| Formula | Symmetry | System | Method | Remark | Result | expt. |
|---|---|---|---|---|---|---|
| NiCo<sub>3</sub>Si<sub>8</sub> | Pmmm | - | revTPSS | - | DOS near E<sub>F</sub> (about ±0.4 eV) 0.251 states/eV per atom | - |
| ZrTiN2 | P2/m | - | DFT (PBEsol) | - | DOS near E<sub>F</sub> (about ±0.4 eV) 0.373 states/eV per atom | - |
| W<sub>2</sub>Ti | P-3m1 | (0001) slab, 16.5 Å slab | DFT (PBEsol) | - | average nearest-neighbor distance 2.638 Å; distance between the top and bottom atomic planes of the slab 14.93 Å; minimum nearest-neighbour distance 2.456 Å | - |
| β-Ge3N4 | P63/m | neutral Ge vacancy, 28-atom cell, Ge-rich | DFT (PBEsol) | - | ΔE<sub>f</sub> 9.46 eV | - |
| AlScN<sub>2</sub> | R-3m | (11-20) slab, 4.5 Å slab | DFT (PBEsol) | - | theoretical direct gap E<sub>g</sub>,dir 0.275 eV | - |
| CuSr<sub>2</sub>O<sub>3</sub> | Immm | (001) slab, 12.5 Å slab | optB86b-vdW | doubtful | DOS near E<sub>F</sub> (about ±0.2 eV) 0.114 states/eV per atom | - |
| CdCa<sub>3</sub>O<sub>4</sub> | P4/mmm | - | r2SCAN meta-GGA | doubtful: it includes the strain energy of another functional's geometry | formation energy from the elements -2.74 eV/atom | - |
| SnZrS<sub>4</sub> | P2/m | 2D slab, 3L | PBE+D3(BJ) | - | average nearest-neighbor distance 2.556 Å; height difference Δz between the highest and lowest atoms 14.53 Å; average layer-to-layer distance 5.789 Å | - |
| Hf<sub>4</sub>S<sub>5</sub>Se<sub>3</sub> | Cm | 2D slab, 1 ML | vdW-DF-cx | - | electron affinity χ 5.19 eV | - |
| InBP<sub>2</sub> | R3m | neutral B on the P site (B<sub>P</sub>) (4-fold site), 28 atoms/cell | r2SCAN meta-GGA | - | DOS near E<sub>F</sub> (about ±0.4 eV) 0.151 states/eV per atom | - |
| HfY<sub>2</sub>GeO<sub>7</sub> | Cm | (010) slab, 13.9 Å slab | DFT (PBE) | - | theoretical VBM–CBM gap 3.72 eV | - |
| fcc Pt | - | (001) slab, 15.9 Å slab | DFT (PBEsol) | - | work function 5.76 eV | Pt (fcc, Fm-3m): work function 5.32 eV |
| In2SeS | Pmn21 | - | PW91 | doubtful: it includes the strain energy of another functional's geometry | E<sub>mix</sub> (ref. InS and InSe, both Pnnm) 4.900 meV/atom | - |
| K2NiF4-type PbBa<sub>2</sub>O<sub>4</sub> | - | (001) slab, 20.1 Å slab | DFT (PBE) | - | E<sub>vac</sub> − E<sub>VBM</sub> 3.98 eV | - |
| Pt<sub>2</sub>GeSi | - | (100)-oriented film, ~7 Å thick ({110} of the parent tetragonal lattice), outermost Ge replaced by Zr | DFT (PBEsol) | - | average nearest-neighbor distance 2.474 Å; height difference Δz between the highest and lowest atoms 6.132 Å; distance from a substituent to the closest unsubstituted atom of the slab 2.531 Å | - |
| GeSi4C | P3m1 | neutral Si vacancy (site 4 of 4), 24-atom cell | r2SCAN meta-GGA | - | average outward breathing displacement of the defect's nearest neighbours -0.186 Å; largest displacement of a host atom 0.194 Å | - |
| AgAuNi<sub>2</sub> | C2/m | (010) slab, 8.3 Å slab | EAM (force field) | - | surface energy γ 1.31 J m-2 | - |
| MoP | - | (10-10)-oriented film, thickness t ≈ 14 Å | BLYP | - | work function 4.32 eV | - |
| MoTaS<sub>2</sub>Se<sub>2</sub> | P-6m2 | neutral S-site vacancy (V<sub>S</sub>), relative to the pure elements, supercell of 24 atoms | PBE+D3(BJ) | - | ΔE<sub>f</sub> 3.70 eV | - |
| B1 HfN | - | (110) slab, 9.6 Å slab | LDA (VWN) | - | DOS near E<sub>F</sub> (about ±0.2 eV) 0.429 states/eV per atom | - |
| Sn<sub>2</sub>CuAg<sub>5</sub> | Pm | Au-on-Ag substitution (Au<sub>Ag</sub>) (site 3 of 5), dopant: Au, 10% | DFT (PBEsol) | - | DOS near E<sub>F</sub> (about ±0.4 eV) 0.251 states/eV per atom | - |
| MgCaF<sub>4</sub> | P4/mmm | Ag-on-Ca substitution (Ag<sub>Ca</sub>), 1-in-4 replacement | LAK | - | net magnetic moment of the simulation cell (spin only) 1 Bohr magnetons; largest on-site spin moment 0.603 Bohr magnetons | - |
| SrGaAl2Si | P-3m1 | - | r2SCAN meta-GGA | - | theoretical VBM–CBM gap 0.00 eV | - |
| wurtzite ZnS | P63mc | (11-20) surface, 5.8 Å film | DFT (PBEsol) | - | electron affinity χ 3.14 eV | ZnS (zincblende, F-43m): electron affinity 3.9 eV |